DFT results

formula  system  theory  remark  result
Si3Ge in the P-4m2 structure with 6.25% substitution of Ge by B (7.5×10²⁰ cm⁻³)  ordered alloy, periodic array of neutral dopants, at the undoped r2SCAN lattice, no spin-orbit coupling  HSE06 on r2SCAN geometries  not checked against measurements  Fermi level depth below the valence band maximum (undoped host, rigid-band approximation, same hole concentration) 0.277 eV; DOS at the Fermi level in the rigid-band approximation (undoped host, same hole density) 4.4e+21 per eV per cm³
2H-MoTe2 (P63/mmc) with Ta on 12.5% of the Mo sites (1.6×10²¹ cm⁻³)  bulk layered crystal, periodic array of neutral dopants, at the undoped r2SCAN+rVV10 lattice, no spin-orbit coupling  LAK on r2SCAN+rVV10 geometries  not checked against measurements  Fermi level depth below the valence band maximum (undoped host, rigid-band approximation, same hole concentration) 0.211 eV; DOS at the Fermi level in the rigid-band approximation (undoped host, same hole density) 1.7e+22 per eV per cm³
F-43m SiGe host with indium incorporated at 3.7% of the germanium lattice positions (8.7×10²⁰ cm⁻³)  ordered alloy, periodic array of neutral dopants, at the undoped r2SCAN lattice, no spin-orbit coupling  HSE06 on r2SCAN geometries  not checked against measurements  Fermi level depth below the valence band maximum (undoped host, rigid-band approximation, same hole concentration) 0.323 eV; DOS at the Fermi level in the rigid-band approximation (undoped host, same hole density) 4.3e+21 per eV per cm³
Tl-substituted SiGe (F-43m, Si-site dopant fraction 6.25%, dopant concentration 1.5×10²¹ cm⁻³)  ordered alloy, periodic array of neutral dopants, at the undoped r2SCAN lattice, no spin-orbit coupling  TASK on r2SCAN geometries  not checked against measurements  Fermi level position below the valence band maximum of the undoped host at the same hole concentration with a jellium background 0.499 eV
Si3Ge in the P-4m2 structure with 1.56% substitution of Ge by Al (1.9×10²⁰ cm⁻³)  ordered alloy, periodic array of neutral dopants, at the undoped r2SCAN lattice, no spin-orbit coupling  DFT (r2SCAN)  not checked against measurements  Fermi level position below the valence band maximum of the undoped host at the same hole concentration with a jellium background 0.124 eV
F-43m SiGe host with boron incorporated at 0.926% of the germanium lattice positions (2.2×10²⁰ cm⁻³)  ordered alloy, periodic array of neutral dopants, at the undoped r2SCAN lattice, no spin-orbit coupling  DFT (r2SCAN)  not checked against measurements  Fermi level depth below the valence band maximum (undoped host, rigid-band approximation, same hole concentration) 0.137 eV; DOS at the Fermi level in the rigid-band approximation (undoped host, same hole density) 2.5e+21 per eV per cm³
hexagonal 2H-WS2 (P63/mmc) with W sites 4.17% occupied by Nb (7.7×10²⁰ dopants/cm³)  bulk layered crystal, periodic array of neutral dopants, at the undoped r2SCAN+rVV10 lattice, no spin-orbit coupling  HSE06 on r2SCAN+rVV10 geometries  not checked against measurements  Fermi level position below the valence band maximum of the undoped host at the same hole concentration with a jellium background 0.469 eV
c-Si (Fd-3m) at a substitutional B doping level of 2.3×10²⁰ cm⁻³ (atomic fraction 0.463%)  periodic array of neutral dopants, at the undoped r2SCAN lattice, no spin-orbit coupling  DFT (r2SCAN)  not checked against measurements  Fermi level position below the valence band maximum of the undoped host at the same hole concentration with a jellium background 0.118 eV
cubic diamond (Fd-3m) with 1.56% substitution of C by B (dopant density 2.8×10²¹ cm⁻³)  periodic array of neutral dopants, at the undoped r2SCAN lattice, no spin-orbit coupling  TASK on r2SCAN geometries  not checked against measurements  valence band maximum relative to the Fermi level 0.566 eV; depth of the Fermi level below the CBM 4.749 eV
B-substituted Si3Ge (P-4m2, 12.5% of the Ge sublattice, dopant concentration 1.5×10²¹ cm⁻³)  ordered alloy, periodic array of neutral dopants, at the undoped r2SCAN lattice, no spin-orbit coupling  HSE06 on r2SCAN geometries  not checked against measurements  Fermi level position below the valence band maximum of the undoped host at the same hole concentration with a jellium background 0.434 eV
c-Si (Fd-3m) at a substitutional Ga doping level of 7.7×10²⁰ cm⁻³ (atomic fraction 1.56%)  periodic array of neutral dopants, at the undoped r2SCAN lattice, no spin-orbit coupling  LAK on r2SCAN geometries  not checked against measurements  Fermi level depth below the valence band maximum (undoped host, rigid-band approximation, same hole concentration) 0.254 eV; DOS at the Fermi level in the rigid-band approximation (undoped host, same hole density) 4.8e+21 per eV per cm³
Zn-substituted GaAs (F-43m, Ga-site dopant fraction 6.25%, dopant concentration 1.4×10²¹ cm⁻³)  periodic array of neutral dopants, at the undoped r2SCAN lattice, no spin-orbit coupling  TASK on r2SCAN geometries  not checked against measurements  Fermi level depth below the valence band maximum (undoped host, rigid-band approximation, same hole concentration) 0.364 eV; DOS at the Fermi level in the rigid-band approximation (undoped host, same hole density) 6.1e+21 per eV per cm³
SiGe (F-43m) with Ga on 3.7% of the Ge sites (8.7×10²⁰ cm⁻³)  ordered alloy, periodic array of neutral dopants, at the undoped r2SCAN lattice, no spin-orbit coupling  TASK on r2SCAN geometries  not checked against measurements  Fermi level depth below the valence band maximum (undoped host, rigid-band approximation, same hole concentration) 0.364 eV; DOS at the Fermi level in the rigid-band approximation (undoped host, same hole density) 3.9e+21 per eV per cm³
SiGe (F-43m) with B on 3.12% of the Ge sites (7.3×10²⁰ cm⁻³)  ordered alloy, periodic array of neutral dopants, at the undoped r2SCAN lattice, no spin-orbit coupling  HSE06 on r2SCAN geometries  not checked against measurements  valence band maximum relative to the Fermi level 0.289 eV; depth of the Fermi level below the CBM 1.339 eV
2H-WSe2:P (P63/mmc, 6.25% Se-site substitution, [P] = 2.0×10²¹ cm⁻³)  bulk layered crystal, periodic array of neutral dopants, at the undoped r2SCAN+rVV10 lattice, no spin-orbit coupling  r2SCAN on r2SCAN+rVV10 geometries  not checked against measurements; the sampled k-points may miss some valleys  Fermi level position below the valence band maximum of the undoped host at the same hole concentration with a jellium background 0.461 eV
c-Ge (Fd-3m) at a substitutional In doping level of 3.4×10²⁰ cm⁻³ (atomic fraction 0.781%)  periodic array of neutral dopants, at the undoped r2SCAN lattice, no spin-orbit coupling, conduction band edge taken at L  TASK on r2SCAN geometries  not checked against measurements  valence band maximum relative to the Fermi level 0.228 eV; depth of the Fermi level below the CBM 0.954 eV
c-Si (Fd-3m) at a substitutional B doping level of 7.7×10²⁰ cm⁻³ (atomic fraction 1.56%)  periodic array of neutral dopants, at the undoped r2SCAN lattice, no spin-orbit coupling  DFT (r2SCAN)  not checked against measurements  valence band maximum relative to the Fermi level 0.255 eV; depth of the Fermi level below the CBM 1.021 eV
InP (F-43m) with Be on 6.25% of the In sites (1.2×10²¹ cm⁻³)  periodic array of neutral dopants, at the undoped r2SCAN+rVV10 lattice, no spin-orbit coupling  LAK on r2SCAN geometries  not checked against measurements  valence band maximum relative to the Fermi level 0.249 eV; depth of the Fermi level below the CBM 1.843 eV
Ge (Fd-3m) with In on 3.12% of the Ge sites (1.4×10²¹ cm⁻³)  periodic array of neutral dopants, at the undoped r2SCAN lattice, no spin-orbit coupling, conduction band edge taken at L  DFT (r2SCAN)  not checked against measurements  valence band maximum relative to the Fermi level 0.467 eV; depth of the Fermi level below the CBM 0.817 eV
Si3Ge in the P-4m2 structure with 2.08% substitution of Ge by In (2.5×10²⁰ cm⁻³)  ordered alloy, periodic array of neutral dopants, at the undoped r2SCAN lattice, no spin-orbit coupling  TASK on r2SCAN geometries  not checked against measurements  valence band maximum relative to the Fermi level 0.187 eV; depth of the Fermi level below the CBM 0.859 eV
F-43m InAs host with beryllium incorporated at 1.56% of the indium lattice positions (2.8×10²⁰ cm⁻³)  periodic array of neutral dopants, at the undoped r2SCAN+rVV10 lattice, no spin-orbit coupling  TASK on r2SCAN geometries  not checked against measurements  Fermi level position below the valence band maximum of the undoped host at the same hole concentration with a jellium background 0.119 eV
2H-WSe2:As (P63/mmc, 6.25% Se-site substitution, [As] = 2.0×10²¹ cm⁻³)  bulk layered crystal, periodic array of neutral dopants, at the undoped r2SCAN+rVV10 lattice, no spin-orbit coupling  LAK on r2SCAN+rVV10 geometries  not checked against measurements; the sampled k-points may miss some valleys  Fermi level position below the valence band maximum of the undoped host at the same hole concentration with a jellium background 0.478 eV
GaN (P63mc) at a doping level of 1.2×10²¹ cm⁻³ (2.78% substitution of Ga by Be)  periodic array of neutral dopants, at the undoped r2SCAN lattice, no spin-orbit coupling  HSE06 on r2SCAN geometries  not checked against measurements  Fermi level position below the valence band maximum of the undoped host at the same hole concentration with a jellium background 0.182 eV
c-Si (Fd-3m) at a substitutional B doping level of 9.2×10²⁰ cm⁻³ (atomic fraction 1.85%)  periodic array of neutral dopants, at the undoped r2SCAN lattice, no spin-orbit coupling  HSE06 on r2SCAN geometries  not checked against measurements  Fermi level position below the valence band maximum of the undoped host at the same hole concentration with a jellium background 0.294 eV
F-43m SiGe host with indium incorporated at 3.12% of the germanium lattice positions (7.3×10²⁰ cm⁻³)  ordered alloy, periodic array of neutral dopants, at the undoped r2SCAN lattice, no spin-orbit coupling  DFT (r2SCAN)  not checked against measurements  Fermi level position below the valence band maximum of the undoped host at the same hole concentration with a jellium background 0.295 eV
Si (Fd-3m) with Ga on 3.12% of the Si sites (1.5×10²¹ cm⁻³)  periodic array of neutral dopants, at the undoped r2SCAN lattice, no spin-orbit coupling  LAK on r2SCAN geometries  not checked against measurements  Fermi level position below the valence band maximum of the undoped host at the same hole concentration with a jellium background 0.390 eV
c-Ge (Fd-3m) at a substitutional Al doping level of 6.8×10²⁰ cm⁻³ (atomic fraction 1.56%)  periodic array of neutral dopants, at the undoped r2SCAN lattice, no spin-orbit coupling, conduction band edge taken at L  DFT (r2SCAN)  not checked against measurements  Fermi level position below the valence band maximum of the undoped host at the same hole concentration with a jellium background 0.327 eV
SiGe (F-43m) with In on 6.25% of the Ge sites (1.5×10²¹ cm⁻³)  ordered alloy, periodic array of neutral dopants, at the undoped r2SCAN lattice, no spin-orbit coupling  LAK on r2SCAN geometries  not checked against measurements  Fermi level depth below the valence band maximum (undoped host, rigid-band approximation, same hole concentration) 0.442 eV; DOS at the Fermi level in the rigid-band approximation (undoped host, same hole density) 5.6e+21 per eV per cm³
Si3Ge in the P-4m2 structure with 2.08% substitution of Si by B (7.5×10²⁰ cm⁻³)  ordered alloy, periodic array of neutral dopants, site beside 4 Si, at the undoped r2SCAN lattice, site symmetry -42m, no spin-orbit coupling  HSE06 on r2SCAN geometries  not checked against measurements; another form is close in energy, and other methods may prefer it  Fermi level position below the valence band maximum of the undoped host at the same hole concentration with a jellium background 0.295 eV
F-43m InAs host with beryllium incorporated at 3.12% of the indium lattice positions (5.6×10²⁰ cm⁻³)  periodic array of neutral dopants, at the undoped r2SCAN+rVV10 lattice, no spin-orbit coupling  LAK on r2SCAN geometries  not checked against measurements  Fermi level depth below the valence band maximum (undoped host, rigid-band approximation, same hole concentration) 0.176 eV; DOS at the Fermi level in the rigid-band approximation (undoped host, same hole density) 4.9e+21 per eV per cm³
InP (F-43m) with Ge on 6.25% of the P sites (1.2×10²¹ cm⁻³)  periodic array of neutral dopants, at the undoped r2SCAN+rVV10 lattice, no spin-orbit coupling  HSE06 on r2SCAN geometries  not checked against measurements  valence band maximum relative to the Fermi level 0.227 eV; depth of the Fermi level below the CBM 1.450 eV
Si3Ge in the P-4m2 structure with 2.08% substitution of Si by Al (7.5×10²⁰ cm⁻³)  ordered alloy, periodic array of neutral dopants, site beside 2 Si and 2 Ge, at the undoped r2SCAN lattice, site symmetry mm2, no spin-orbit coupling  HSE06 on r2SCAN geometries  not checked against measurements; another form is close in energy, and other methods may prefer it  Fermi level depth below the valence band maximum (undoped host, rigid-band approximation, same hole concentration) 0.277 eV; DOS at the Fermi level in the rigid-band approximation (undoped host, same hole density) 4.4e+21 per eV per cm³